Within r²SCAN, WCu5 (space group P6_322) is found to have a unit-cell edge length a of 4.468 Å, a cell parameter along the c axis of 8.578 Å, a mass per unit volume of 11.23 g cm⁻³, a mean nearest-neighbour distance of 2.566 Å, a minimum first-shell distance around W of 2.579 Å and a longest W–neighbour distance in the first coordination sphere of 2.616 Å.
InGaO3 (space group R32) was studied in GGA-PBEsol, where its unit-cell edge length a equals 5.284 Å, its cell parameter along the c axis equals 13.92 Å, its mass per unit volume equals 6.886 g cm⁻³ and its mean nearest-neighbour distance equals 2.031 Å.
Within GGA-PBEsol, hcp cobalt (space group P6_3/mmc) is found to have a unit-cell edge length a of 2.457 Å, a cell parameter along the c axis of 3.970 Å, a mass per unit volume of 9.433 g cm⁻³ and a mean nearest-neighbour distance of 2.440 Å. As measured, it has a = 2.507, c = 4.07 Å (hcp, 298 K, average of several determinations) and a density of 8.9 g/cm³ (α, hexagonal).
Within GGA-PBEsol, Mo3CrN4 (space group C2/m) ([0001] axis strained uniaxially by +1%) is found to have a unit-cell edge length a of 4.846 Å, a lattice parameter b of 2.793 Å, a cell parameter along the c axis of 11.10 Å, a mass per unit volume of 8.748 g cm⁻³, a mean nearest-neighbour distance of 2.113 Å and a minimum first-shell distance around Mo of 2.158 Å.
Within GGA-PBE, TiWCo6 (space group P4/mmm) (+0.75% equibiaxial strain in (001)) is found to have a unit-cell edge length a of 5.095 Å, a cell parameter along the c axis of 3.562 Å, a mass per unit volume of 10.51 g cm⁻³, a mean nearest-neighbour distance of 2.529 Å, a minimum first-shell distance around Ti of 2.541 Å and a longest Ti–neighbour distance in the first coordination sphere of 2.548 Å.
ordered PtGe0.5Si0.5 (space group Pmn2_1) was studied in GGA-PBE, where its unit-cell edge length a equals 3.665 Å, its lattice parameter b equals 5.805 Å, its cell parameter along the c axis equals 6.058 Å, its mass per unit volume equals 12.65 g cm⁻³ and its mean nearest-neighbour distance equals 2.480 Å.
Within GGA-PBE, ReMoO6 (space group Cmmm) is found to have a unit-cell edge length a of 7.393 Å, a lattice parameter b of 12.82 Å, a cell parameter along the c axis of 7.590 Å, a mass per unit volume of 5.237 g cm⁻³, a mean nearest-neighbour distance of 1.886 Å and a minimum first-shell distance around Mo of 1.901 Å.
CuNbO3 (space group R-3c) ([1-100] axis strained uniaxially by -2.4%) was studied in LDA, where its unit-cell edge length a equals 5.035 Å, its cell parameter along the c axis equals 14.23 Å, its mass per unit volume equals 6.393 g cm⁻³, its mean nearest-neighbour distance equals 1.930 Å, its minimum first-shell distance around O equals 1.909 Å and its longest O–neighbour distance in the first coordination sphere equals 1.994 Å.